Calculated properties

Q: What does GGA-PBE give for Al₅GaPSb₄As (Pm, monoclinic) ((100) plane strained biaxially by +1.5%)?
A: The directional harmonic mean hole mass ⟨1/mh*⟩⁻¹ is 0.141 m_0, the energy difference ΔE with respect to the unstrained lattice is 4.221 meV per atom and the average in-plane stress (tensile positive) is 1.640 GPa.

Task: estimate the PBE+D3(BJ) result for ordered W₀.₇₅Mo₀.₂₅S₂ (Imm2, orthorhombic) (strained +2.25% in shear between [100] and [010]).
Answer: directional harmonic mean hole mass ⟨1/mh*⟩⁻¹ 0.656 m_0, energy difference ΔE with respect to the unstrained lattice 0.588 meV per atom and shearing stress 0.471 GPa

Q: What does GGA-PBE give for ordered Mg₀.₅Zn₀.₅O (P-4m2, tetragonal) ((001)-plane biaxial strain: +2.4%, cell clamped out of plane)?
A: The directional harmonic mean hole mass ⟨1/mh*⟩⁻¹ is 0.795 m_0, the energy difference ΔE with respect to the unstrained lattice is 10.97 meV per atom and the average in-plane stress (tensile positive) is 5.691 GPa.

Q: What does LDA give for CdSn₂CaO₄ (Pm, monoclinic) (remark: doubtful)?
A: The directional harmonic mean hole mass ⟨1/mh*⟩⁻¹ is 1.480 m_0.

Task: estimate the LDA result for Mo₂SSe₂Te (P3m1, trigonal) ((0001) plane strained biaxially by -1.5%).
Answer: directional harmonic mean hole mass ⟨1/mh*⟩⁻¹ 1.244 m_0

Q: What does WC give for ordered In₀.₂₅Al₀.₇₅P (R3m, rhombohedral) ((10-10) plane strained biaxially by -0.75%)?
A: The directional harmonic mean hole mass ⟨1/mh*⟩⁻¹ is 0.350 m_0, the energy difference ΔE with respect to the unstrained lattice is 1.181 meV per atom and the average in-plane stress (tensile positive) is -1.164 GPa.

Q: What does r²SCAN give for Sn₃Hf₂O₁₀ (Cmmm, orthorhombic)?
A: The directional harmonic mean hole mass ⟨1/mh*⟩⁻¹ is 1.726 m_0.

Q: What does GGA-PBEsol give for PbTi2GeO6 (P4mm)?
A: The directional harmonic mean hole mass ⟨1/mh*⟩⁻¹ is 0.654 m_0.

Task: estimate the GGA-PBEsol result for ZnAg₂C₄N₄S₄ (C2/c, monoclinic) (under uniaxial strain of +1.5% in the [100] direction, other dimensions fixed) (remark: doubtful).
Answer: directional harmonic mean hole mass ⟨1/mh*⟩⁻¹ 3.188 m_0

Task: estimate the rev-vdW-DF2 result for SnZrSSe₃ (P3m1, trigonal) ((0001) plane strained biaxially by +1.2%).
Answer: directional harmonic mean hole mass ⟨1/mh*⟩⁻¹ 0.602 m_0, energy difference ΔE with respect to the unstrained lattice 2.819 meV per atom and average in-plane stress (tensile positive) 1.506 GPa

Q: What does GGA-PBEsol give for Hf₂Sr₂O₅Te (I422, tetragonal)?
A: The directional harmonic mean hole mass ⟨1/mh*⟩⁻¹ is 0.346 m_0.

Task: estimate the GLLB-SC result for SrGeS3 (R3m).
Answer: directional harmonic mean hole mass ⟨1/mh*⟩⁻¹ 0.999 m_0

Q: What does LAK give for Cd2TiSnO6 (R3) (-1% biaxial strain in the (0001) plane)?
A: The directional harmonic mean hole mass ⟨1/mh*⟩⁻¹ is 1.304 m_0.

Q: What does GGA-PBE give for thallium(I) hexafluoroarsenate (R-3, rhombohedral)?
A: The directional harmonic mean hole mass ⟨1/mh*⟩⁻¹ is 3.069 m_0.

Q: What does GGA-PBE give for CaMgNF (I-4m2)?
A: The directional harmonic mean hole mass ⟨1/mh*⟩⁻¹ is 0.966 m_0.

Task: estimate the optB88-vdW result for BiAsSeTe2 (R3m) (remark: doubtful: the gap is so narrow that the bands may be inverted).
Answer: directional harmonic mean hole mass ⟨1/mh*⟩⁻¹ 0.153 m_0

Task: estimate the rev-vdW-DF2 result for AlGa₂Sc₂N₅ (R3m, rhombohedral).
Answer: directional harmonic mean hole mass ⟨1/mh*⟩⁻¹ 0.667 m_0

Task: estimate the LDA result for PdRbCsIBr₅ (Imm2, orthorhombic) (remark: doubtful: the gap is so narrow that the bands may be inverted).
Answer: directional harmonic mean hole mass ⟨1/mh*⟩⁻¹ 0.922 m_0

Q: What does r²SCAN give for TiSi4C5 (R3m)?
A: The directional harmonic mean hole mass ⟨1/mh*⟩⁻¹ is 0.692 m_0.

Q: What does GGA-PBEsol give for ordered Zr₀.₂₅Hf₀.₇₅O₂ (P2/m, monoclinic)?
A: The directional harmonic mean hole mass ⟨1/mh*⟩⁻¹ is 1.944 m_0.

Task: estimate the GGA-PBEsol result for scheelite-type YVO4 (I41/a).
Answer: directional harmonic mean hole mass ⟨1/mh*⟩⁻¹ 2.088 m_0

Q: What does GGA-PBE give for AlGaSeO₆ (P-42₁m, tetragonal)?
A: The directional harmonic mean hole mass ⟨1/mh*⟩⁻¹ is 1.509 m_0, the polycrystalline shear modulus in the Voigt-Reuss-Hill approximation is 112.4 GPa, the VRH Young's modulus is 281.2 GPa, the elastic stiffness constant C11 is 252.3 GPa and the elastic stiffness constant C12 is 139.9 GPa.

Q: What does GGA-PBEsol give for Zr₂Au₂Cs₂PN₃ (Fmm2, orthorhombic)?
A: The directional harmonic mean hole mass ⟨1/mh*⟩⁻¹ is 0.335 m_0.

Q: What does GGA-PBEsol give for ordered Sn₀.₇₅Si₀.₂₅O₂ (Immm, orthorhombic) ((001) plane strained biaxially by +1.5%)?
A: The directional harmonic mean hole mass ⟨1/mh*⟩⁻¹ is 1.430 m_0, the energy difference ΔE with respect to the unstrained lattice is 7.221 meV per atom and the average in-plane stress (tensile positive) is 7.128 GPa.

Q: What does SCAN give for ordered Ge₀.₂Si₀.₈ (R3m, rhombohedral)?
A: The directional harmonic mean hole mass ⟨1/mh*⟩⁻¹ is 0.202 m_0.

Q: What does WC give for ordered MgSe₀.₂₅Te₀.₇₅ (P3m1, trigonal)?
A: The directional harmonic mean hole mass ⟨1/mh*⟩⁻¹ is 0.497 m_0.

Q: What does LDA give for ordered Ge₀.₅Si₀.₅O₂ (Pmn2₁, orthorhombic) (strained +3% in shear between [001] and [100])?
A: The directional harmonic mean hole mass ⟨1/mh*⟩⁻¹ is 1.265 m_0.

Q: What does GGA-PBEsol give for cubic perovskite lead metastannate (remark: doubtful)?
A: The directional harmonic mean hole mass ⟨1/mh*⟩⁻¹ is 1.453 m_0.

Q: What does GGA-PBEsol give for Ga2BiAlO6 (Cm) (remark: doubtful)?
A: The directional harmonic mean hole mass ⟨1/mh*⟩⁻¹ is 1.630 m_0.

Task: estimate the GGA-PBE result for Zn₂GeSiN₄ (Pc, monoclinic) (-1.5% uniaxial strain parallel to [001]).
Answer: directional harmonic mean hole mass ⟨1/mh*⟩⁻¹ 1.091 m_0, energy difference ΔE with respect to the unstrained lattice 1.992 meV per atom and uniaxial tensile stress (negative in compression) -3.696 GPa

Q: What does GGA-PBEsol give for wurtzite aluminium nitride (-2% uniaxial strain parallel to [0001])?
A: The directional harmonic mean hole mass ⟨1/mh*⟩⁻¹ is 0.641 m_0, the energy difference ΔE with respect to the unstrained lattice is 3.861 meV per atom and the uniaxial tensile stress (negative in compression) is -5.694 GPa.

Q: What does LDA give for Ba2Hf7S16 (R-3)?
A: The directional harmonic mean hole mass ⟨1/mh*⟩⁻¹ is 1.183 m_0.